Computed values

Ni2CoMoO6 in P-1
functional: r2SCAN+U
volume per atom: 10.2 Å3/atom

Ge2SeS in P2_1/m, No. 11
functional: rev-vdW-DF2
calculated density: 4.86 g cm⁻³
E_hull (compound itself excluded from the hull): 18 meV/atom

ZnGaMoO4 in R3m
functional: r2SCAN+U
calculated density: 6.13 g cm⁻³
E_hull (compound itself excluded from the hull): 26 meV/atom

Ti15CrCu8O4 in R-3m
functional: DFT-r2SCAN
calculated density: 6.08 g cm⁻³
E_hull (compound itself excluded from the hull): 20 meV/atom
cohesion energy: 5.09 eV atom⁻¹
electronic DOS g(EF): 0.54 per eV per atom

ScMnB4 in Pbam, No. 55
functional: DFT-r2SCAN
net magnetic moment μ: 0.00 μB per atom

K2SrTc2O5F2 in P2_1/m, No. 11
functional: DFT-r2SCAN
modulus of elasticity in shear: 28 GPa
Young's modulus (Y): 72 GPa

Ta2O5 (tantalum pentoxide) in I4_1/amd, No. 141
functional: DFT-r2SCAN
net magnetic moment μ: 0.00 μB per atom

MgZrO3 (magnesium zirconate) in R3c, No. 161
functional: DFT-r2SCAN
volume per atom: 11.5 Å3/atom